With r2SCAN+U+rVV10, we obtain for SnV2O5 (space group Cc) a largest atomic moment of 1.50 μB, a magnetisation of 0.00 T and a lead of parallel spins over the best other order of -7 meV per magnetic atom.
With r2SCAN meta-GGA, we obtain for MnVY2C3 (space group Cm, monoclinic) a largest atomic moment of 2.61 μB, a magnetisation of 0.00 T, a size of the spin polarisation at Fermi level of 0.00 % and a lead of parallel spins over the best other order of -57.6 meV per magnetic atom.
Calculations on BiIn2V9 (space group P-3c1, trigonal) with r2SCAN meta-GGA yield a largest atomic moment of 1.69 μB, a magnetisation of 0.00 T, a size of the spin polarisation at Fermi level of 0.00 % and a lead of parallel spins over the best other order of -103 meV per magnetic atom.
With r2SCAN meta-GGA, we obtain for RhMn2Ge (space group P4/mmm, tetragonal) a largest atomic moment of 3.75 μB, a magnetisation of 0.00 T, a size of the spin polarisation at Fermi level of 0.00 % and a lead of parallel spins over the best other order of -59 meV per magnetic atom.
With r2SCAN meta-GGA, we obtain for Ni9FeMn2 (space group P-3m1, trigonal) a largest atomic moment of 3.54 μB, a magnetisation of 1.44 T, a size of the spin polarisation at Fermi level of 29 % and a lead of parallel spins over the best other order of 76 meV per magnetic atom.
Calculations on FeMnSe2I (space group I-42d, tetragonal) with r2SCAN+rVV10 yield a largest atomic moment of 4.21 μB, a magnetisation of 0.00 T and a lead of parallel spins over the best other order of -315 meV per magnetic atom.
Calculations on V2GaSn (space group Cmmm) with r2SCAN meta-GGA yield a largest atomic moment of 2.08 μB, a magnetisation of 0.00 T and a size of the spin polarisation at Fermi level of 0.00 %.
Calculations on Cr3V7B16 (space group Pmm2, orthorhombic) with r2SCAN meta-GGA yield a largest atomic moment of 1.20 μB, a magnetisation of 0.00 T, a size of the spin polarisation at Fermi level of 0.00 % and a lead of parallel spins over the best other order of -57 meV per magnetic atom.
Calculations on AuMnF3 (space group I4/mmm, tetragonal) with r2SCAN+U (remark: the magnetic order is undecided) yield a largest atomic moment of 3.68 μB, a magnetisation of 0.61 T, a size of the spin polarisation at Fermi level of 63 % and a lead of parallel spins over the best other order of 0.0 meV per magnetic atom.
With r2SCAN meta-GGA, we obtain for RuCa3O5 (space group P4/mbm, tetragonal) (remark: the magnetic order is undecided) a largest atomic moment of 1.08 μB, a magnetisation of 0.20 T, a size of the spin polarisation at Fermi level of 100 % and a lead of parallel spins over the best other order of 0.0 meV per magnetic atom.
Calculations on TbBa5Te3 (space group I4/mmm, tetragonal) with r2SCAN meta-GGA (remark: 4f moments left out; the magnetic order is undecided) yield a largest atomic moment of 0.12 μB, a magnetisation of 0.00 T and a size of the spin polarisation at Fermi level of 4 %.
Calculations on Sc2MnN3 (space group C2/m, monoclinic) with r2SCAN meta-GGA yield a largest atomic moment of 3.24 μB, a magnetisation of 0.00 T and a lead of parallel spins over the best other order of -114 meV per magnetic atom.
Calculations on ReCaO3 (space group Pnma, orthorhombic) with r2SCAN meta-GGA yield a largest atomic moment of 1.23 μB, a magnetisation of 0.00 T and a lead of parallel spins over the best other order of -361 meV per magnetic atom.
With r2SCAN meta-GGA, we obtain for AgTaBa (space group P-3m1, trigonal) (remark: the magnetic order is undecided) a largest atomic moment of 0.07 μB, a magnetisation of 0.00 T and a size of the spin polarisation at Fermi level of 4 %.
With r2SCAN+U, we obtain for Ti3ScO6 (space group C2/m, monoclinic) a largest atomic moment of 0.71 μB and a magnetisation of 0.10 T.
With r2SCAN meta-GGA, we obtain for V2CuS4 (space group Cm, monoclinic) a largest atomic moment of 1.52 μB, a magnetisation of 0.28 T, a size of the spin polarisation at Fermi level of 100 % and a lead of parallel spins over the best other order of 22 meV per magnetic atom.